Formula, Symmetry, expt., Theory, Remark, E_f [eV/atom]
Ag3Cu, I4/mmm, -, optB88-vdW, -, 0.07
AuZrGe2, P4/nmm, -, OFR2, -, -0.44
InGaNBi, Pm, -, rev-vdW-DF2, doubtful: it includes the strain energy of another functional's geometry, 0.06
ZrNbCN, R3m, -, PET-OMat-S (machine-learned potential), -, -1.11
permingeatite (Cu3SbSe4), -, "formation enthalpy = -178.6 kJ/mol, or -0.2314 eV/atom (298 K, EMF)", DFT (PBEsol), -, -0.15
monoclinic ZrO2, -, "formation enthalpy = -1100.6 kJ/mol, or -3.8023 eV/atom (baddeleyite)", DFT (PBEsol), -, -3.52
AlMg2LiO4, I-42m, -, DFT (r2SCAN), -, -2.88
Cd4HgSeTe4, I-4, -, WC, doubtful: it includes the strain energy of another functional's geometry, -0.32
AlRh7, Fm-3m, -, optB86b-vdW, -, -0.26
NiPd, Pm-3m, -, RPA@PBEsol, doubtful: it includes the strain energy of another functional's geometry, -0.01
Al2InSc2N5, C2/m, -, r2SCAN+D3(BJ)-ATM, doubtful: it includes the strain energy of another functional's geometry, -1.37
SnNiSrGe2, I4mm, -, BLYP, -, -0.34
Au4NaRbP2, I-4, -, DFT-LDA, -, -0.21
Ni5Nb, Cmmm, -, optB86b-vdW, -, -0.21
Ba2ZnO2Br2, C2/m, -, DFT-LDA, -, -2.66
Al2RuTi, F-43m, -, PET-OMat-S (machine-learned potential), -, -0.56
Ag3Fr2I2Br3, C2/m, -, DFT (PBEsol), -, -0.93
AuPt5, Cmmm, -, hybrid DFT (HSE06), -, 0.03
HgCdPdRb2Cl8, Cm, -, mBEEF, -, -1.36
Cd3ZnSe4, I-42m, -, MACE-MPA-0 (machine-learned potential), -, -0.65
Au3Mg3Ge, R-3m, -, DFT (PBEsol), -, -0.34
Sn2RuMn5Sc4, C2/m, -, DFT (r2SCAN), -, -0.24
MoZr4, C2/m, -, PET-OMAD-S (machine-learned potential), -, 0.03
Na2CsBN2, I4/mmm, -, DFT (r2SCAN), -, -0.68